DFT results

r²SCAN+D3(BJ) predicts that Ag2Au2Br3Cl5 (P1, #1) has a formation energy from the elements of -0.5 eV atom⁻¹.